First-principles data

* Cs2HgClBr3 [Immm]: GGA-PBEsol mean electron effective mass 0.53 electron masses